DFT results

barium bismuth zinc oxide (Ba3Bi2ZnO9) (P-3m1, No. 164)
functional: DFT (r2SCAN)
V/N: 14.8 Å³/atom

BiNpCl2F6 (Pmmn)
functional: r²SCAN+rVV10
V/N: 18.8 Å³/atom